First-principles data

r²SCAN predicts that ordered In0.25Al0.125Ga0.625As in #8 has a mean distance from Ga to its 4 nearest neighbours of 2.479 Å and a mean distance from Al to its 4 nearest neighbours of 2.467 Å. GGA-PBEsol gives InGa3Al2P2As4 in Pm a mean distance from Ga to its 4 nearest neighbours of 2.437 Å and a mean distance from In to its 4 nearest neighbours of 2.556 Å. GGA-PBE predicts that InGa2AlP2As2 in Pm has a mean distance from Ga to its 4 nearest neighbours of 2.444 Å and a mean distance from In to its 4 nearest neighbours of 2.595 Å. GGA-PBE gives ordered Al0.5Ga0.5Sb0.25As0.75 in #35 a mean distance from Ga to its 4 nearest neighbours of 2.549 Å. r²SCAN gives In4GaB3Al2Sb10 in #5 a mean distance from Ga to its 4 nearest neighbours of 2.702 Å and a mean distance from B to its 4 nearest neighbours of 2.353 Å. GGA-PBE gives CaGa4O7 in C2/c a mean distance from Ga to its 4 nearest neighbours of 1.870 Å. GGA-PBEsol predicts that ordered In0.25Ga0.75P0.25As0.5Sb0.25 in #6 has a mean distance from Ga to its 4 nearest neighbours of 2.502 Å and a mean distance from In to its 4 nearest neighbours of 2.621 Å. GGA-PBE gives AlGa3P2As2 in Fmm2 a mean distance from Ga to its 4 nearest neighbours of 2.437 Å.